Compound & Space group & System & Method & Peak relaxation-time-normalized power factor at 300 K [×10¹⁰ W/(m K² s)] & Peak relaxation-time-normalized power factor at 600 K [×10¹⁰ W/(m K² s)] & Peak relaxation-time-normalized power factor at 900 K [×10¹⁰ W/(m K² s)] \\
\hline
orthorhombic MgSi2B12 & Pnma & conduction electrons & HSE06 + SOC & 6.8 & 18 & 34 \\